Computed values

| compound | case | method | remark | ground-state Bader charge of W [e] | q_Bader(W) with the core hole (hole charge included) [e] |
|---|---|---|---|---|---|
| bare (110)-oriented tungsten surface | surface W atom (bonded to 10 W, and to 2 C of the adsorbate; 0.1 Å above the adsorbate-free surface's top heavy atom; one of 2 alike) beside the adsorbed product of the step RuCp2 → Ru(C5H5)* + C5H5*, surface coverage 0.88 nm⁻² | r²SCAN on r²SCAN+rVV10 geometries | the product may have lower forms | 0.36 | -0.23 |